First-principles data

When monoclinic ZrSi2O6 (C2/c, no. 15) is calculated with AK13, the computed largest energy gap near the Fermi level is 5.486 eV and the computed energy gap between occupied and unoccupied states is 5.486 eV. We ran r2SCAN on a phosphorus substitutional on oxygen (P_O) (next to 4 La) in orthorhombic La2SnO5 (Pbam, no. 55) (1 out of 20) and found that its computed largest energy gap near the Fermi level is 0.986 eV and its computed energy gap between occupied and unoccupied states is 0.986 eV. When orthorhombic BaLa2O4 (Cmcm, no. 63) is calculated with HSE06, the computed largest energy gap near the Fermi level is 4.043 eV and the computed energy gap between occupied and unoccupied states is 4.043 eV. We ran HSE06 on HfZr3O8 (C222) and found that its computed largest energy gap near the Fermi level is 5.676 eV and its computed energy gap between occupied and unoccupied states is 5.676 eV. We ran HSE06 on a neutral sulfur vacancy (V_S) in orthorhombic LiTlSSe (I2_12_12_1, no. 24) (supercell of 32 atoms) and found that its computed largest energy gap near the Fermi level is 1.646 eV and its computed energy gap between occupied and unoccupied states is 1.646 eV. As measured, CdSiP2 (I-42d) has a band gap of 2.2 eV (chalcopyrite, 0 K). When tetragonal CdSiP2 (I-42d, no. 122) is calculated with WC, the computed largest energy gap near the Fermi level is 1.250 eV and the computed energy gap between occupied and unoccupied states is 1.250 eV. When a neutral tellurium antisite on the lead site (Te_Pb) (next to 2 S and 4 Te) in triclinic ordered PbS0.5Te0.5 (P-1, no. 2) (supercell of 32 atoms) is calculated with M06-SX, the computed largest energy gap near the Fermi level is 0.811 eV and the computed energy gap between occupied and unoccupied states is 0.811 eV. Measurements on undoped SnS2 (hexagonal, P-3m1) find a band gap of 2.3 eV. We ran HSE06 on a molybdenum substitutional on tin (Mo_Sn) in cubic SnS2 (Fd-3m, no. 227) (1 out of 16) and found that its computed largest energy gap near the Fermi level is 1.122 eV, its computed energy gap between occupied and unoccupied states is 1.122 eV, its total magnetization of the cell is 2 μ_B and its max. atomic spin moment m_s is 1.504 μ_B.